Computed values

Rb2MnFeBr6 [C2/m] by r2SCAN+U+rVV10 shifted to the HSE06 gap => refractive index n_b at 589 nm 1.93, 589 nm refractive index for polarization 56° off the c-axis 1.93, index of refraction at 589 nm along a principal axis tilted 12° from a 1.96
TlUO3F [P21/m, no. 11] by r2SCAN shifted to the HSE06 gap => 589 nm refractive index for polarization 56° off the c-axis 2.08, refractive index n_b at 589 nm 2.11, index of refraction at 589 nm along a principal axis tilted 19° from a 2.22